First-principles data

Compound & Space group & System & Method & Longest distance from Fe to its first shell of neighbours [Å] & Strain normal to the (100) plane [%] \\
\hline
Ni$_2$Fe & Cmmm, no. 65 & biaxially strained by -1.5% in the (100) plane & PBE & 2.529 & 1.758 \\